Computed values

1. amorphous InGaZnO4 with a low mass density of 5.24 g cm⁻³, O atom (bonded to 2 In and 2 Zn at 1.93 to 2.16 Å), defect-free, melt-quenched sample 2: LAK on r²SCAN geometries (remark: such values missed their lab check; a learned potential made the glass) ¹⁷O quadrupole coupling constant (C_Q) 2.08 MHz
2. prereaction adduct in the vapor-phase silylation CuCl + SiH2Cl2 → Cu(SiHCl2) + HCl, singlet state: r²SCAN-D4//ωB97X-D3(BJ) (remark: not checked against measurements) enthalpy at 298 K with respect to the infinitely separated reactants -107.9 kJ/mol
3. C49 HfGe2, r2SCAN-optimized geometry with lattice parameters c < a < b: PBEsol a-axis ρ₀λ figure of merit in the constant-mean-free-path approximation 18.1 ×10⁻¹⁶ Ω m², (ρ₀λ)_b, constant mean free path 43.5 ×10⁻¹⁶ Ω m², resistivity–mean free path product for transport along c, constant-λ approximation 16.6 ×10⁻¹⁶ Ω m², ρ0λ from the directionally averaged conductivity in the constant-mean-free-path approximation 21.6 ×10⁻¹⁶ Ω m²
4. amorphous Ta2O5 with 4.7 OH/nm², tricarbonyl(trimethylenemethane)ruthenium adsorbed on a full inhibitor layer of butanethiol (bound by BuSH + OH* → C4H9S* + H2O; 3.1 per nm²), less one molecule per cell,, in-plane cell area 1.27 nm²: r²SCAN+rVV10 (remark: one patch of a glass that a learned potential made; the slab has a lower form) d_min(O_molecule–H_surface) 2.13 Å, vertical position of the precursor's Ru atom relative to the topmost non-hydrogen atom of the unperturbed layer, positive above -2.0 Å, Bader charge of the adsorbate -0.01 e